Simulation summary

DFT (r2SCAN) predicts that Ba4Bi2S (C2/m) has a harmonic mean of the directional hole effective masses of 0.315 mₑ. DFT (r2SCAN) gives CdSbP (C2, No. 5) a harmonic mean of the directional hole effective masses of 0.188 mₑ. DFT (r2SCAN) predicts that SrThCl$_{6}$ (R$\bar{3}$, No. 148) (remark: doubtful) has a harmonic mean of the directional hole effective masses of 3.725 mₑ. hybrid DFT (HSE06) predicts that LaYMo$_{2}$N$_{6}$ (Pm, No. 6) (remark: doubtful) has a harmonic mean of the directional hole effective masses of 1.408 mₑ. DFT (r2SCAN) gives Mg$_{4}$N$_{2}$HF (Imma, No. 74) (remark: doubtful) a harmonic mean of the directional hole effective masses of 0.995 mₑ. WC predicts that Na$_{3}$Ba$_{3}$SbBi$_{2}$ (P$\bar{6}$2m, No. 189) has a harmonic mean of the directional hole effective masses of 0.157 mₑ. DFT (r2SCAN) predicts that scheelite-type YTaO$_{4}$ (remark: doubtful) has a harmonic mean of the directional hole effective masses of 2.090 mₑ. PBEsol+D3(BJ) gives AlGa$_{2}$S$_{3}$ (Cm, No. 8) a harmonic mean of the directional hole effective masses of 0.966 mₑ. rVV10 predicts that ordered HfS$_{1.2}$Se$_{0.8}$ (C2/m, No. 12) has a harmonic mean of the directional hole effective masses of 0.408 mₑ. DFT (PBEsol) predicts that Ac$_{4}$Cd$_{4}$AsP$_{3}$O$_{4}$ (I4mm, No. 107) has a harmonic mean of the directional hole effective masses of 0.293 mₑ and a formation energy referenced to the P4/nmm phases of AcCdPO and AcCdAsO of 1.079 meV atom⁻¹. DFT (LDA) predicts that Ac$_{2}$SiBr$_{2}$ (P$\bar{3}$m1, No. 164) (remark: doubtful) has a harmonic mean of the directional hole effective masses of 0.481 mₑ. DFT (r2SCAN) predicts that Tl$_{2}$SnFCl$_{5}$ (I4mm, No. 107) has a harmonic mean of the directional hole effective masses of 0.837 mₑ. DFT (r2SCAN) gives ordered CuZn$_{0.5}$Cd$_{0.5}$GaS$_{3}$ (P1, No. 1) a harmonic mean of the directional hole effective masses of 0.489 mₑ, a Voigt–Reuss–Hill shear modulus of 32.22 GPa, a Hill-averaged Young's modulus of 84.88 GPa, a formation energy referenced to the Cm phases of CuCdGaS$_{3}$ and CuZnGaS$_{3}$ of -1.731 meV atom⁻¹, a ν$_{VRH}$ of 0.317 and a polycrystalline P-wave velocity of 5.200 km/s. DFT (r2SCAN) gives RbAg$_{2}$Cl$_{3}$ (Immm, No. 71) a harmonic mean of the directional hole effective masses of 1.089 mₑ. r²SCAN+D3(BJ) predicts that HfS$_{3}$ (P2$_{1}$/m, No. 11) has a harmonic mean of the directional hole effective masses of 0.680 mₑ, a Voigt–Reuss–Hill shear modulus of 29.22 GPa, a Hill-averaged Young's modulus of 72.31 GPa and a ν$_{VRH}$ of 0.237. r²SCAN+rVV10 gives SnPtO$_{4}$ (C2/m, No. 12) a harmonic mean of the directional hole effective masses of 2.615 mₑ.